When the Al_Si–As_Si complex in 4H-carborundum (lowest-energy structure taken separately for each charge) is calculated with r²SCAN (remark: not checked against measurements), the lowest eigenvalue of the elastic dipole tensor in charge state 0 (positive for lattice expansion) is 7.7 eV, the intermediate eigenvalue of the elastic dipole tensor in charge state 0 (positive for lattice expansion) is 7.9 eV and the P1 in the 0 charge state (elastic dipole principal values ordered P1 ≥ P2 ≥ P3, positive for dilatation of the crystal) is 8.0 eV.

When the N_O–Sr_Hf complex in monoclinic hafnium(IV) oxide (lowest-energy structure taken separately for each charge) is calculated with DD-r2SCAN (remark: the supercell may bias an open shell's anisotropy; not checked against measurements), the lowest principal elastic dipole moment at charge +2 and EF = Ev (positive sign: defect expands the lattice) is 11.0 eV, the median eigenvalue of Pij for q = +2 and EF = Ev (positive = lattice expansion) is 19.5 eV and the elastic dipole tensor, max. principal value (q = +2, EF at VBM, > 0 for expansion) is 22.4 eV.